formula, space group, theory, ΔE_f [eV per atom]
Mg2Mn3O8, No. 186, DFT-HSE06, -2.04
K3ZnF6, No. 2, vdW-DF-C09, -2.63
VCrIr3Ni3, No. 187, DFT-PBEsol, -0.24
Li2TeBr6, No. 162, optB88-vdW, -1.21
Ag2HgGeS2Te2, C2, optB88-vdW, -0.21
SnZr2S2Se4, No. 5, r2SCAN+D3(BJ), -1.22
Ga3PAs2, No. 156, DFT-r2SCAN, -0.47
Mg3Pt6CoNi2, No. 12, MACE-MPA-0 (machine-learned potential), -0.46